thallium bismuth sulfide TlBiS₂ (space group R-3m)
functional: r2SCAN+rVV10
density-of-states mass of conduction electrons: 0.24 m_e
electron effective density of states (Nc) at room temperature: 2.9e+18 cm⁻³
energy separation between the two lowest conduction bands: 1.35 eV
hole effective mass m_h*: 0.25 m_e
m_dh*: 0.23 m_e
effective density of states in the valence band at room temperature: 2.8e+18 cm⁻³